First-principles data

formula; space group; case; method; remark; ionization energy [eV]
Sr4O3F2; C2/m; (110) facet, d_slab = 10.2 Å; r²SCAN; -; 3.7
Sn4PtS8Se2; Cm; sheet, 2 layers; HISS; doubtful: the reference from which the result counts may be unsound; 7.1
BiCuO3; -; slab cut parallel to the (001) plane, thickness ≈ 13 Å, indices referred to the ordered cell, Sb substituted for the outermost Bi; HSE06; -; 6.9
KTlCl2; R3m; (11-20) surface, 4.3 Å film; mBEEF; -; 6.0